Q: What does r²SCAN+rVV10 give for Cd4MnSe2Te3 (space group Imm2) (remark: not the ground state)?
A: The volume is 31.4 Å³ per atom.

Q: What does M06 give for hexagonal-diamond Ge (space group P63/mmc) (-1% uniaxial strain along [1-100])?
A: The calculated band gap is 0.85 eV.

Q: What does r2SCAN meta-GGA give for ordered Si0.5Sn0.5 (space group #8) (at p = 6 GPa)?
A: The lattice constant a is 13.68 Å, the lattice constant b is 4.095 Å, the lattice constant c is 5.867 Å, the density is 4.908 g/cm³, the mean distance to the nearest neighbour is 2.428 Å and the shortest distance from Sn to its first shell of neighbours is 2.532 Å.

Task: estimate the evGW@r²SCAN result for Mg1 S6 Zn5 (space group #156).
Answer: calculated band gap 4.20 eV

Q: What does r²SCAN+D3(BJ) give for Bi1 Mo1 Sb1 (space group #139)?
A: The volume is 25.1 Å³ per atom.

Task: estimate the OFR2 result for Ba3OS2 (space group P-3m1).
Answer: electron effective mass 0.46 electron masses

Task: estimate the DD-r²SCANH result for Cs1 I2 (space group #12) ((100) in-plane biaxial strain of +2%, no out-of-plane cell relaxation).
Answer: calculated band gap 3.33 eV

Task: estimate the GGA-PBEsol result for Cd4 Pb1 S3 Se2 (space group #12) (remark: doubtful: the gap is so narrow that the bands may be inverted).
Answer: hole mass (harmonic mean over directions) 0.370 m_e